Calculated properties

Calculations on the etch step *Al + *OH + HF(g) + HF(g) → *Al-F + HF(g) + H2O(g) (HF turning OH into H2O, with a second HF as the proton's relay) on hydroxylated α-Al$_2$O$_3$(1-102) slab with a terminal OH density of 4.1 nm⁻² and a bridging OH density of 4.1 nm⁻² (computational cell spanning 1.22 nm² in the surface plane) with HSE06-D3(BJ)//r2SCAN+rVV10 (remark: not checked against measurements; a higher saddle may lie on the way; a lower path may exist; the saddle covers only a later part of the step) yield an activation barrier (from the start of the path) of 0.64 eV, a transition-state energy (relative to the separated reactants) of -1.88 eV and an overall barrier (largest rise from any state to a later one, desorption included) of 2.73 eV.

Calculations on the reaction CH3* + H* → CH4(g) (recombinative desorption) at two bonded surface atoms (Ga-CH3 and N-H) on otherwise clean GaN(10-10) slab with a single Si atom in the nearest like top site that has no bond to the site (cell cross-section 1.32 nm² parallel to the surface) with HSE06-D3(BJ)//r2SCAN+rVV10 (remark: r2SCAN+rVV10 missed its lab check on barriers) yield an activation barrier of 2.44 eV and a reverse barrier (from the adsorbed products) of 1.00 eV.

With RPBE//r2SCAN+rVV10, we obtain for the etch step (*Ge)(*Si)Si(OH)2 + H2O(g) + H2O(g) → (*Ge)Si(OH)3 + *SiH + H2O(g) (H2O breaking the Si-Si back bond, with a second H2O as the proton's relay; once the site has reacted with 1 H2O) on Si0.5Ge0.5(100)-(2×1), with one H on each dimer atom (at the Si that starts bonded to O at 1.64, O at 1.65, Si at 2.36 and Ge at 2.41 Å, whose 2.36 Å bond breaks, 1.22 nm² cell) (remark: r2SCAN+rVV10 missed its lab check on barriers; a lower path may exist; one random arrangement of the alloy; other bonds change too; the relay never takes the proton) an activation barrier (from the adsorbed state) of 1.52 eV, a transition-state energy (relative to the separated reactants) of 1.09 eV, a reverse barrier (from the adsorbed products) of 2.58 eV and an overall barrier (largest rise from any state to a later one, desorption included) of 1.57 eV.

With r2SCAN+rVV10, we obtain for the etch step (*O)3Si(NH2) + HF(g) + H2O(g) → (*O)3SiF + H2O(g) + NH3(g) (HF replacing NH2, with H2O as the proton's relay) on α-cristobalite SiO2(101) with 4.9 NH2 per nm² (1.63 nm² cell) (remark: this method missed its lab check on barriers; the surface is metastable, as it has a lower form) an activation barrier (from the adsorbed state) of 0.78 eV, a transition-state energy (relative to the separated reactants) of -0.59 eV, a reverse barrier (from the adsorbed products) of 1.03 eV and an overall barrier (largest rise from any state to a later one, desorption included) of 0.90 eV.

With ωB97M-V//r2SCAN+rVV10 with a CCSD(T) cluster correction, we obtain for the ligand transfer F* + SiCl3(CH3) → Cl* + SiFCl2(CH3), which hands Cl to a top Si atom (originally bonded to 3 N and 1 F) on F/NH-terminated β-Si$_3$N$_4$(0001) (6.0 F/nm², 6.0 NH/nm²) (simulation cell with a 1.50 nm² cross-section parallel to the surface) (remark: r2SCAN+rVV10 missed its lab check on barriers) an activation barrier (from the adsorbed state) of 2.47 eV, a transition-state energy (relative to the separated reactants) of 2.02 eV, a reverse barrier (from the adsorbed products) of 2.40 eV and an overall barrier (largest rise from any state to a later one, desorption included) of 2.47 eV.

Calculations on the etch step (*Ge)(*GeH)2Ge(OH) + H2O(g) + NH3(g) → (*Ge)(*GeH)Ge(OH)2 + *GeH2 + NH3(g) (H2O breaking the Ge-Ge chain bond, with NH3 as the proton's relay) on H-terminated Ge(110) (one H per surface Ge atom) (computational cell spanning 1.36 nm² in the surface plane) with RPBE//r2SCAN+rVV10 (remark: r2SCAN+rVV10 missed its lab check on barriers) yield an activation barrier (from the adsorbed state) of 2.42 eV, a transition-state energy (relative to the separated reactants) of 2.09 eV and a reverse barrier (from the adsorbed products) of 0.49 eV.

With HSE06-D3(BJ)//r2SCAN+rVV10, we obtain for the ligand transfer F* + SOCl2 → Cl* + SOFCl, which hands Cl to a top Zr atom (originally bonded to 6 F) on ZrF$_4$(100) in the β phase (simulation cell with a 1.54 nm² cross-section parallel to the surface) (remark: r2SCAN+rVV10 missed its lab check on barriers; a higher saddle may lie on the way; a lower path may exist) an activation barrier (from the adsorbed state) of 1.35 eV, a transition-state energy (relative to the separated reactants) of 0.32 eV, a reverse barrier (from the adsorbed products) of 0.45 eV and an overall barrier (largest rise from any state to a later one, desorption included) of 1.35 eV.

Calculations on the reaction O-H* + InMe3 → O-InMe2* + CH4 (first ligand exchange) on Si(111), with one OH on each top Si atom (1.15 nm² cell) with RPBE//r2SCAN+rVV10 (remark: r2SCAN+rVV10 missed its lab check on barriers) yield an activation barrier (from the adsorbed state) of 0.61 eV, a transition-state energy (relative to the separated reactants) of 0.75 eV, a reverse barrier (from the adsorbed products) of 1.53 eV and an overall barrier (largest rise from any state to a later one, desorption included) of 0.75 eV.

Calculations on the reaction N-TiCl3* + N2H4 → N-TiCl2(NHNH2)* + HCl (co-reactant's ligand exchange; following N-H* + TiCl4 → N-TiCl3* + HCl; the grafted Ti is bonded to one N and two NH of the surface) on NH-terminated TiN(111) with NH at every N site of the next layer (cell cross-section 0.93 nm² parallel to the surface) with r2SCAN+rVV10 (remark: this method missed its lab check on barriers) yield an activation barrier (from the adsorbed state) of 1.62 eV, a transition-state energy (relative to the separated reactants) of 0.61 eV, a reverse barrier (from an intermediate) of 0.06 eV and an overall barrier (largest rise from any state to a later one, desorption included) of 2.00 eV.

Calculations on the reaction Al-O + CH3OH → Al-OCH3 + H-O of one molecule with one Al-O bond in LaAlO$_3$ in non-crystalline form (at a representative 1.75 Å Al–O bond, attacked Al coordinated by 4 O, leaving O by 2 Al and 2 La at 85°, 121° and 126° to the bond) with PBE0-D3(BJ) on r2SCAN+rVV10 geometries (remark: barely checked against measurements; a learned potential made the glass; other bonds change too; probably about 0.2 eV too low, to judge by coupled cluster on molecules; the search is unsure in glasses with a metal; includes the molecule's move from another atom, where it may react more easily; the attacked bond doesn't fully break; a higher saddle may lie on the way) yield an activation barrier (from the molecule's lowest state beside the bond) of 0.65 eV.

With r2SCAN+rVV10, we obtain for the ligand transfer Cl* + SiI(CH3)3 → I* + SiCl(CH3)3, which hands I to a top Mg atom (originally bonded to 5 Cl) on MgCl$_2$(10-14) (simulation cell with a 1.56 nm² cross-section parallel to the surface) (remark: this method missed its lab check on barriers) an activation barrier (from the adsorbed state) of 1.19 eV, a transition-state energy (relative to the separated reactants) of 0.56 eV and a reverse barrier (from the adsorbed products) of 0.56 eV.

With rev-vdW-DF2//r2SCAN+rVV10, we obtain for the reaction PH3(g) → PH2* + H* (dissociative adsorption; PH2 goes to the In atom and H to the As atom) at two bonded surface atoms (bare In and bare As) on adsorbate-free InAs(110) (cell cross-section 1.57 nm² parallel to the surface) (remark: r2SCAN+rVV10 missed its lab check on barriers) an activation barrier (from the adsorbed state) of 1.36 eV, a transition-state energy (relative to the separated reactants) of 0.79 eV and a reverse barrier of 1.13 eV.

With r2SCAN+rVV10, we obtain for the ligand transfer F* + GaCl3 → Cl* + GaFCl2, which hands Cl to a top La atom (originally bonded to 9 F) on LaF$_3$(0001) (simulation cell with a 1.33 nm² cross-section parallel to the surface) (remark: this method missed its lab check on barriers; a higher saddle may lie on the way; a lower path may exist) an activation barrier (from the adsorbed state) of 1.08 eV, a transition-state energy (relative to the separated reactants) of -0.68 eV and a reverse barrier (from the adsorbed products) of 0.30 eV.

Calculations on the ligand transfer Cl* + H(Me2amd) → Me2amd* + HCl (Me2amd = N,N'-dimethylacetamidinate), which hands Me2amd to the added Co atom (originally bonded to 4 Cl) on (10-14) surface of CoCl$_2$ with one extra CoCl$_2$ unit (simulation cell with a 1.49 nm² cross-section parallel to the surface) with rev-vdW-DF2//r2SCAN+rVV10 (remark: r2SCAN+rVV10 missed its lab check on barriers) yield an activation barrier (from the adsorbed state) of 1.56 eV, a transition-state energy (relative to the separated reactants) of -0.47 eV, a reverse barrier (from the adsorbed products) of 0.52 eV and an overall barrier (largest rise from any state to a later one, desorption included) of 1.56 eV.

Calculations on the reaction O-H* + Cu(dmap)2 → O-Cu(dmap)* + Hdmap (first ligand exchange; dmap = 1-dimethylamino-2-propoxo) on hydroxylated monoclinic HfO2(-111), with 2.3 terminal OH and 2.3 bridging OH per nm² (1.31 nm² cell) with ωB97M-V//r2SCAN+rVV10 (remark: r2SCAN+rVV10 missed its lab check on barriers) yield an activation barrier (from the adsorbed state) of 0.26 eV, a transition-state energy (relative to the separated reactants) of -2.16 eV and a reverse barrier (from the adsorbed products) of 0.69 eV.

With RPBE//r2SCAN+rVV10, we obtain for the reaction PH3(g) → PH2* + H* (dissociative adsorption; PH2 goes to the Ga atom and H to the Sb atom) at two bonded surface atoms (bare Ga and bare Sb) on adsorbate-free GaAs(110) (cell cross-section 1.35 nm² parallel to the surface) (remark: r2SCAN+rVV10 missed its lab check on barriers) an activation barrier (from the adsorbed state) of 1.36 eV, a transition-state energy (relative to the separated reactants) of 1.20 eV and a reverse barrier of 0.53 eV.

Calculations on the reaction Si-N + HBr → Si-Br + H-N of one molecule with one Si-N bond in amorphous SiOCN (hydrogen content 11 at.%, cell composition Si$_{40}$O$_{40}$N$_{18}$C$_{10}$H$_{14}$) (bond with min. E$_{TS}$ among those tested) with rev-vdW-DF2 on r2SCAN+rVV10 geometries (remark: barely checked against measurements; the glass is a bond-switching model; probably about 0.2 eV too low, to judge by coupled cluster on molecules; the attacked bond doesn't fully break) yield an activation barrier (from the molecule's lowest state beside the bond) of 0.57 eV.

With r2SCAN on r2SCAN+rVV10 geometries, we obtain for the reaction Zn-O + H2 → Zn-H + H-O of one molecule with one Zn-O bond in Zn$_2$SiO$_4$ in non-crystalline form (one scissile bond of 3.36 Å picked for a low-energy TS, attacked Zn centre bearing 3 O, departing O bearing 1 Si and 2 Zn at 65°, 113° and 139° to the scissile bond) (remark: barely checked against measurements; a learned potential made the glass; other bonds change too; probably about 0.2 eV too low, to judge by coupled cluster on molecules; the search is unsure in glasses with a metal; reducing the cations instead may be far more favourable; the attacked bond doesn't fully break; a higher saddle may lie on the way) an activation barrier (from the molecule's lowest state beside the bond) of 0.28 eV.

Calculations on the reaction O-H* + SnMe(NMe2)3 → O-SnMe(NMe2)2* + HNMe2 (first ligand exchange) on hydroxylated bixbyite In$_2$O$_3$(111) (3.4 bridging OH nm⁻²) (cell cross-section 1.78 nm² parallel to the surface) with rev-vdW-DF2//r2SCAN+rVV10 (remark: r2SCAN+rVV10 missed its lab check on barriers; a barrierless path may exist; the saddle may be that of another motion) yield an activation barrier (from an intermediate) of 0.13 eV, a transition-state energy (relative to the separated reactants) of -1.20 eV and a reverse barrier (from the adsorbed products) of 0.45 eV.

Calculations on the etch step SF6(g) → 3 F (each on 1 Ni) + SF3 (near the surface, with no covalent bond to it), where the SF3 is held as a cation (SF6 breaking its S-F bond) on pristine Ni(111) surface (simulation cell with a 0.83 nm² cross-section parallel to the surface) with r2SCAN+rVV10 (remark: not checked against measurements) yield an activation barrier (from the adsorbed state) of 0.35 eV, a transition-state energy (relative to the separated reactants) of 0.06 eV, a reverse barrier of 2.33 eV and an overall barrier (largest rise from any state to a later one) of 0.35 eV.

With HSE06-D3(BJ)//r2SCAN+rVV10, we obtain for the reaction Ga(CH3)2* → GaCH3* + CH3* (decomposition of an adsorbed fragment; the group's CH3 moves to a surface Al atom that is three or more bonds from its site, and its Ga atom bonds to a surface As atom that is two bonds from its site) at two bonded surface atoms (Al-CH3 and As-Ga(CH3)2) on otherwise clean AlAs(110) surface (cell cross-section 1.36 nm² parallel to the surface) (remark: r2SCAN+rVV10 missed its lab check on barriers) an activation barrier of 0.77 eV and a reverse barrier of 0.28 eV.

Calculations on the reaction CCTBA → CO* + C11H10Co2O5* (dissociative adsorption) on bare Cu(111) surface (cell cross-section 0.88 nm² parallel to the surface) with RPBE//r2SCAN+rVV10 (remark: r2SCAN+rVV10 missed its lab check on barriers) yield an activation barrier (from the adsorbed state) of 0.17 eV, a transition-state energy (relative to the separated reactants) of 2.58 eV, a reverse barrier of 1.46 eV and an overall barrier (largest rise from any state to a later one) of 2.58 eV.

Calculations on the etch step (*As)2(*AsF)GaF → the surface without it + GaF(g) (GaF leaving; once the site has reacted with 1 F2) on clean GaAs(110) (computational cell spanning 1.35 nm² in the surface plane) with RPBE//r2SCAN+rVV10 (remark: not checked against measurements; a spin crossing wasn't calculated; a structure isn't fully relaxed; it's only for a move to another site; the saddle may be that of another motion) yield an activation barrier of 2.05 eV and a reverse barrier (from the adsorbed products) of 1.09 eV.